SCAN+rVV10 gives a neutral vacancy on the palladium sublattice (V_Pd) (site 1 of 3) in MnPd5 (Amm2) (periodic cell with 36 atoms) a density of states within about 0.4 eV of the Fermi energy of 1.089 states/eV per atom, a total spin moment per cell of 0.064 Bohr magnetons and a highest spin magnetic moment among all atomic sites of 4.169 Bohr magnetons.
hybrid DFT (HSE06) predicts that VCo2B4 (Immm) has an atomic volume of 8 Å³/atom.
hybrid DFT (HSE06) gives the (010) ordered Ga0.6Al0.4P0.4Sb0.6 surface (Cm) (4.1 Å thick film) an EA of 3.5 eV.
optPBE-vdW predicts that the (110) V3Mn2Co surface (P4/mmm) (8.1 Å thick film) has a workfunction of 4.8 eV.
DFT (r2SCAN) predicts that Sc substituting for Ta in TaSi2 (P3112) (1 in 9) has a density of states within about 0.4 eV of the Fermi energy of 0.256 states/eV per atom.
BEEF-vdW predicts that the (100) BaIr2Sn2 surface (I4/mmm) (4.4 Å thick film) (remark: doubtful: it includes the strain energy of another functional's geometry) has a surface energy γ of 0.8 J/m^2.
PET-MAD-S 1.6 (machine-learned potential) predicts that ZrCu3 (P63/mmc) has an atomic volume of 14 Å³/atom.
DFT (r2SCAN) gives the (110) Ca2RuRhO6 surface (C2/m) (5.9 Å thick film) (remark: doubtful: it includes the strain energy of another functional's geometry) a surface energy γ of 1.6 J/m^2.
HISS+SOC predicts that the (100) TaPd2 surface (Immm) (7.1 Å thick film) has a calculated energy band gap of 0.0 eV.
DFT (PBEsol) gives MgCd3Te2Se2 (Cmm2) a heat of formation of -0.6 eV/atom.
DFT (PBEsol) predicts that the (110) Zr2Ti2CrN5 surface (I4mm) (8.7 Å thick film) (remark: not the ground state) has a workfunction of 2.7 eV.
DFT (PBEsol) predicts that the (100) V5W2Cr surface (I4/mmm) (6.3 Å thick film) has a workfunction of 4.9 eV.
DFT (r2SCAN) predicts that a neutral vacancy on the silicon sublattice (V_Si) (site 8 of 15) in ordered Sn0.0625Si0.9375 (P3m1) (periodic cell with 64 atoms) has a density of states within about 0.4 eV of the Fermi energy of 0.088 states/eV per atom.
LAK predicts that Mg3SiGe (Pmc21) (remark: doubtful: it includes the strain energy of another functional's geometry) has a heat of formation of 0.0 eV/atom.
DFT (PBEsol) gives F substituting for Si in FeSi-type RuSi (P213) (1 in 16) a calculated highest occupied to lowest unoccupied eigenvalue gap of 0.000 eV.
WC predicts that Ru2NiCu (P4/mmm) has a density of states within about 0.4 eV of the Fermi energy of 1.278 states/eV per atom.
rVV10 gives a sheet of MgI2 (R-3m) (2 layers) an EA of 3.1 eV.
hybrid DFT (HSE06) predicts that the (100) Ag3Te surface (I4/mmm) (6.4 Å thick film) has a calculated energy band gap of 0.0 eV.
MACE-MPA-0+D3(BJ) (machine-learned potential) gives sulfur at the selenium position (S_Se) in AgSe2NbO7 (Cmcm) (1/8 substitution) a substitutional energy of -0.9 eV.
rVV10 predicts that molybdenum at the tungsten position (Mo_W) (next to 6 S) in NbW3S6Se2 (Imm2) (1/6 substitution) has a density of states within about 0.4 eV of the Fermi energy of 0.310 states/eV per atom.
r2SCAN+SOC predicts that a neutral vacancy on the silicon sublattice (V_Si) (next to 4 Si) in a sheet of Si2Te (periodic cell with 24 atoms) has a calculated largest spacing between adjacent energy levels near the Fermi level of 0.294 eV and a calculated highest occupied to lowest unoccupied eigenvalue gap of 0.000 eV.
r2SCAN+rVV10 gives ordered Sn0.25Ge0.75Te (Amm2) an atomic volume of 28 Å³/atom.
DFT (r2SCAN) gives phosphorus at the nitrogen position (P_N) (site 3 of 3) in Ti7C2N5 (R-3m) (doped with 20% phosphorus) a density of states within about 0.4 eV of the Fermi energy of 0.402 states/eV per atom.
DFT (r2SCAN) gives a sheet of TaMn2S6 (C2/m) (2 layers) a calculated energy band gap of 0.0 eV.